Simulation summary

Compound  System  Method  Remark  ⟨ICOHP⟩ of F–Zn bonds for an added F atom bound to 4 Zn with at least one of them over 0.6 Å higher than itself [eV]  ICOBI_avg(F–Zn) for introduced F bound to 4 Zn (the highest of them more than 0.6 Å above that F)
HF-adsorbed fluorinated wurtzite ZnO(0001) (3.7 HF/nm² on a surface with 5.6 bridging F/nm²)  1.08 nm² supercell  r2SCAN+rVV10  a rebuilt layer, which a real surface needn't reach; from a provisional projection; the polar slab has an unscreened field  -0.88  0.09